Computed values

Compound, System, Theory, Remark, Energy of the final state relative to the neutral site alone and H2 in the gas [eV]
an O vacancy near the interface of amorphous SiO2 on amorphous InGaZnO4, "3.1 Å into the amorphous InGaZnO4 from interface 2, total charge 0, reaction: the O vacancy + H2 → 2 H on its cations", DFT (r2SCAN), one path at one site in one model; an end point may not be fully relaxed; the path dips below its end; not checked against measurements, 0.26
intact Si–O bond near the amorphous HfO₂/amorphous SiO₂ interface, "1.3 Å into the amorphous SiO2 from interface 1, total charge 0, reaction: Si-O + H2 → Si-H + H-O", HISS, one path at one site in one model; the products have a lower arrangement; not checked against measurements, 3.15
oxygen vacancy near the a-Al₂O₃/β-Ga₂O₃(2̄01) interface, "3.3 Å into the β-Ga2O3 from interface 1, total charge 0, reaction: the O vacancy + H2 → 2 H on its cations", r²SCAN+rVV10, one path at one site in one model; not checked against measurements, 0.51
V_O defect in the interface region of Al₂O₃ on Al₀.₂₅Ga₀.₇₅N(0001), "0.8 Å into the amorphous Al2O3 from interface 1, the Ga face, (0001), of Al0.25Ga0.75N against Al2O3, total charge 0, reaction: the O vacancy + H2 → 2 H on its cations", r²SCAN+rVV10, one path at one site in one model; an end point may not be fully relaxed; the path dips below its end; the products have a lower arrangement; not checked against measurements, 0.52
an O vacancy near the interface of amorphous Al2O3 on amorphous InGa3Zn2O8, "0.3 Å into the amorphous InGa3Zn2O8 from interface 1, total charge 0, reaction: the O vacancy + H2 → 2 H on its cations", hybrid DFT (HSE06), one path at one site in one model; the products have a lower arrangement; not checked against measurements, 1.08
a-HfO₂/a-In₂O₃ interface with a nearby oxygen vacancy, "1.0 Å into the amorphous HfO2 from interface 1, total charge 0, reaction: the O vacancy + H2 → 2 H on its cations", hybrid DFT (HSE06), one path at one site in one model; an end point may not be fully relaxed; may include a change elsewhere in the stack; not checked against measurements, -0.23
oxygen vacancy near the interface between a HfO₂/SiO₂ stack and Si₀.₇₅Ge₀.₂₅(001) strained to the silicon lattice, "2.6 Å into the amorphous SiO2 from interface 1, the upper (001) face of Si0.75Ge0.25 against SiO2, total charge 0, reaction: among the atoms of Si-Si + H2, a step that breaks H-H and forms Hf-O, Si-H and Si-H", hybrid DFT (HSE06), one path at one site in one model; not checked against measurements, -2.15
O vacancy near the interface of amorphous Al₂O₃ on bixbyite In₂O₃(001), "5.1 Å into the amorphous Al2O3 from interface 2, total charge 0, reaction: the O vacancy + H2 → 2 H on its cations", RPBE, one path at one site in one model; not checked against measurements, -0.54